DFT results

| formula | case | theory | remark | initial-state Bader charge of Mo (no core hole) [e] | Bader charge on core-ionised Mo, counting the hole's positive charge [e] | full span of initial-state Mo 3d5/2 XPS shifts within the set of like atoms (highest − lowest) [eV] |
|---|---|---|---|---|---|---|
| uncovered (110) face of molybdenum | surface Mo atom (bonded to 10 Mo, and to Cl of the adsorbate; level with the adsorbate-free surface's top heavy atom; one of 5 alike) beside reacted TaCl5 (split into Cl3Ta (on Mo) and 2 × Cl (on Mo)), surface concentration Γ = 0.89 nm⁻² | r2SCAN on r2SCAN+rVV10 geometries | other products may be lower | 0.11 | -0.32 | 0.06 |